Computed values

3C-SiC [F-43m], Mn on C's site, charge +1, 2 unpaired electrons, Mn relaxed off the site, like an interstitial beside a vacancy, no free-carrier scattering, 1e20 defects/cm³
functional: PBEsol (partly with r2SCAN force constants) + T-matrix and Boltzmann transport
remark: the same calculation in r2SCAN missed its lab check on dopants that give free carriers; the defect's scattering is probably a little low; leaves out scattering by the defect's spin or reorientation; may not be converged in the phonon mesh; from a small supercell, whose images affect the defect strongly
κ$_{lat}$ at room temperature with the defect modeled as a pure force-constant perturbation: 199 W/(m·K)